First-principles data

At the DFT (r2SCAN) level, an O atom (bonded to 3 Ga; 2.82 Å from the defect) at an O vacancy with one H 2.4 Å away (charge -1; as H on metal; the missing O was bonded to 3 Ga; the metals nearest to the vacant site are Ga at 1.5 Å, Ga at 1.7 Å, Ga at 2.1 Å, Ga at 3.1 Å and Zn at 3.4 Å) in amorphous gallium-zinc oxide (5:1 Ga:Zn) (remark: not checked against measurements; a learned potential made the glass; metals trap two of the electrons; without the cell's charged background, about 0.2 eV higher per unit of positive charge; with the core hole its sign may differ) shows an O 1s binding energy shift in the initial-state approximation, relative to the O mean in the pristine film of -0.14 eV and an initial-state ΔBE(O 1s) vs. the same atom without the defect of 0.15 eV. At the PBEsol on r²SCAN+rVV10 geometries level, a polar o-phase (Pca21) HfO2 (111) film with 6 layers of metal ions and vacuum on both sides (polar axis c, with 1 × (OH⁻ added on the positive face and H⁺ added on the negative face), doped with 2 Gd for Hf and 1 O vacancy per 45 Å² cell, dopants in the outermost cation layer at the polarization's negative face) (remark: not checked against measurements; includes a lasting rearrangement of the host) shows a doping reaction energy (reactant: bixbyite Gd2O3, by-product: monoclinic HfO2) of -0.505 eV per Gd. At the rev-vdW-DF2//r²SCAN+rVV10 level, the reaction GeH3SiH3(g) → GeH3* + SiH3* (dissociative adsorption) at two bonded surface atoms (bare Ge and bare Ge) on H-covered Ge(110) surface, apart from the reacting sites (1.36 nm² cell) (remark: r2SCAN+rVV10 missed its lab check on barriers; a lower path may exist) shows an activation energy from the adsorbed state of 0.67 eV, a transition-state energy relative to the separated reactants of 0.29 eV and an Ea,overall (largest energy increase from any state to a later one) of 0.67 eV. At the harmonic transition-state theory on RPBE//rev-vdW-DF2 level, the reaction cyclo[CCCHCHCH]* → CCHCHCHC* on Pt(111) shows a log10 of the forward rate constant in s⁻¹ at 200 °C of 8.9, a log10 of the forward rate constant in s⁻¹ at 300 °C of 9.7, a log10 of the forward rate constant in s⁻¹ at 400 °C of 10.2 and a log10(k_−1/s⁻¹), reverse step, T = 300 °C of -1.4.